DFT results

InSc₂O (R3̄m) by PBEsol → calculated energy gap 0.00 eV
AlGa₂PAs₂ (P3m1), at a pressure of 2 GPa by PBEsol → calculated energy gap 1.12 eV